Simulation summary

cubic In2O3 (Ia-3, #206), Br_i migration, bixbyite, 1+ charge state
functional: r2SCAN
E_mig for 3D diffusion: 1.11 eV

low clinoenstatite MgSiO3, magnesium vacancy hopping, ion charge: 2, path: the easiest
functional: r2SCAN on a learned potential's paths
migration barrier Em: 1.29 eV

MgO, Co_i migration, rock-salt, neutral charge state, unpaired electrons: 1
functional: HSE06
remark: this method missed its lab check
barrier to long-range migration in 3D: 0.14 eV

C, Si_i migration, diamond-cubic, neutral charge state, unpaired electrons: 2
functional: r2SCAN
remark: If the spin changes on the way, to 0 unpaired electrons, the barrier in r2SCAN could be as low as 4.75 eV; If the spin changes on the way, to 0 unpaired electrons, the barrier in HSE06 could be as low as 4.83 eV, or lower if opposite spins part
barrier to long-range migration in 3D: 6.55 eV

cubic Cu2O (Pn-3m, #224), Be_i migration, cuprite, 2+ charge state
functional: r2SCAN
remark: In r2SCAN a form with the displaced host atom further from the guest, or the host further rearranged, lies up to 0.1 eV below the lowest compact form; The lowest form's or the saddle's largest moves, in the smaller cell and then in HSE06, add up to over 0.8 Å, so HSE06's value is less sure
E_mig for 3D diffusion: 0.32 eV

SiC, Cu_i migration, 4H, 1+ charge state
functional: CCSD(T) embedded in RPA+
remark: The region's orbitals weren't clearly set apart from the rest in both structures, so the two regions may not be alike; this method missed its lab check
barrier to long-range migration in 3D: 1.85 eV

orthorhombic Ba2ZnSb2 (Ibam, #72), Sb_i migration, path: the easiest
functional: r2SCAN+rVV10 on a learned potential's paths
migration barrier Em: 0.50 eV

orthorhombic BaAgScTe2Se (Cmcm, #63), Ag_i migration, ion charge: 1, path: the easiest
functional: HSE06 on a learned potential's paths
migration barrier Em: 0.59 eV

BAs, Cl migration by the interstitial mechanism, zinc-blende, charge +1
functional: CCSD(T) embedded in RPA+
remark: The region's orbitals weren't clearly set apart from the rest in both structures, so the two regions may not be alike; The program warned of embedding_orbital_count_uncertain; this method missed its lab check
barrier to long-range migration in 3D: 1.58 eV

TiO2 (I41/amd), As migration by the interstitial mechanism, anatase, charge +5
functional: r2SCAN
E_mig for 3D diffusion: 1.75 eV

Y2O3, vacancy-mediated chlorine diffusion on the oxygen sublattice, bixbyite, 3+ charge state
functional: HSE06
remark: this method missed its lab check
barrier to long-range migration in 3D: 1.76 eV

zinc-blende BeSe (F-43m, #216), Be_i migration, ion charge: 2, path: the easiest
functional: r2SCAN on a learned potential's paths
migration barrier Em: 0.64 eV

hexagonal WS2 (P63/mmc, #194), Au_i migration, bulk 2H, 1+ charge state
functional: HSE06
remark: r2SCAN's barrier changed by -0.10 eV from the smaller supercell to the larger, so it may not be converged in the cell's size
migration energy for two-dimensional diffusion in the (0 0 1) plane: 0.28 eV

ZrO2, Na_i migration, monoclinic, 1+ charge state
functional: r2SCAN
remark: this method missed its lab check
barrier height for (-1 0 2) in-plane migration: 2.46 eV

orthorhombic BiSbS3 (Pnma, #62), sulfur vacancy hopping, ion charge: -2, path: the easiest
functional: r2SCAN+rVV10 on a learned potential's paths
migration barrier Em: 0.55 eV

ZrSiO4, Fe migration by the interstitial mechanism, zircon-type, charge +3, unpaired electrons: 5
functional: RPA+ on r2SCAN's orbitals
remark: this method missed its lab check
migration energy along the [0 0 1] direction: 0.39 eV

RbCl, rubidium vacancy hopping, rock-salt, 1- charge state
functional: r2SCAN
migration barrier for the shortest hop (4.68 Å): 0.64 eV

cubic AlAs (F-43m, #216), vacancy-mediated boron diffusion on the aluminum sublattice, zinc-blende, 3- charge state
functional: HSE06
remark: The lowest form's or the saddle's largest moves, in the smaller cell and then in HSE06, add up to over 0.8 Å, so HSE06's value is less sure
E_mig for 3D diffusion: 2.90 eV
energy of the highest saddle point for an impurity jump: 2.90 eV

BeO, oxygen vacancy hopping, wurtzite, 2+ charge state
functional: HSE06
remark: not checked against measurements
2NN hop barrier (d = 2.69 Å): 2.49 eV

ZnS, Ta_i migration, zinc-blende, 4+ charge state, unpaired electrons: 1
functional: RPA+ on r2SCAN's orbitals
remark: In r2SCAN a form with the displaced host atom further from the guest, or the host further rearranged, lies up to 0.2 eV below the lowest compact form; this method missed its lab check
barrier to long-range migration in 3D: 0.99 eV

orthorhombic SnBr2 (Pnma, #62), tin vacancy hopping, ion charge: 2, path: the easiest
functional: HSE06 on a learned potential's paths
migration barrier Em: 0.89 eV

CaF2, vacancy-mediated oxygen diffusion on the fluorine sublattice, fluorite-type, neutral charge state
functional: CCSD(T) embedded in RPA+
remark: this method missed its lab check
barrier to long-range migration in 3D: 1.03 eV

BN, Zn_i migration, zinc-blende, neutral charge state
functional: RPA+ on HSE06's orbitals
remark: At the highest saddle the closed shell isn't the lowest electronic state; this method missed its lab check
barrier to long-range migration in 3D: 4.42 eV

GaN, Zr_i migration, wurtzite, 2+ charge state
functional: HSE06
remark: this method missed its lab check
barrier height for (0 0 1) in-plane migration: 1.72 eV